When a slab model of the orthorhombic Pca21 Hf0.5Zr0.5O2 (010) surface (free-standing, 2 cation layers) (polar c axis, layer-by-layer Hf/Zr ordering, no adsorbates) is calculated with PBEsol on r2SCAN+rVV10 geometries (remark: not checked against measurements; the film left that phase as it relaxed, and what it became depends on the search), the surface excess energy per unit area relative to the parent crystal, averaged over both sides is 1.585 J/m^2, the ΔE vs. bulk monoclinic (P21/c) is 1368.9 meV per cation and the unsigned vacuum potential jump ΔV_vac between opposite faces is 0.00 eV.
We ran r2SCAN on r2SCAN+rVV10 geometries on a free-standing (011) film of 8 cation layers cut from polar orthorhombic (Pca21) HfO2 (polar axis c, with 1 × (O replaced by 2 F) on each face per 37 Å² cell) (remark: not checked against measurements; includes the effect of the field from its faces' net charge; it may have no barrier to the lower form; only metastable) and found that its slab excess energy over the bulk crystal and isolated HF and H2O at 0 K, divided by the combined area of both faces is 0.566 J/m^2 and its formation energy relative to bulk monoclinic P21/c and gas-phase HF and H2O at 0 K is 225.7 meV per cation.